First-principles data

(100)-oriented TlInSe surface (C2/m, #12), film 21.6 angstroms in thickness by r2SCAN -> mean NN distance 2.932 Å, film thickness t from the outermost nuclear positions 19.83 Å, smallest interatomic separation 2.812 Å
ordered Ge0.125Si0.875 (R-3m, #166) by r2SCAN -> DOS near EF (about ±0.4 eV) 0.429 states/eV per atom